First-principles data

crystal; symmetry; theory; result
orthorhombic Cu3MnSe2S2; Cmm2; r²SCAN; "average on-site force constant of Cu 86 N/m; average on-site force constant of Mn 221 N/m; average on-site force constant of Se 128 N/m; average on-site force constant of S 147 N/m"
monoclinic LiLa2OsO6; P21/c; r²SCAN; "√⟨u_a²⟩ of Os at 298 K 0.060 Å; r.m.s. amplitude of vibration of osmium parallel to the b axis at 298 K 0.064 Å; rms displacement of Os along c at 298 K 0.059 Å; √⟨u_a²⟩ of O at 298 K 0.087 Å; r.m.s. amplitude of vibration of oxygen parallel to the b axis at 298 K 0.091 Å; rms displacement of O along c at 298 K 0.087 Å"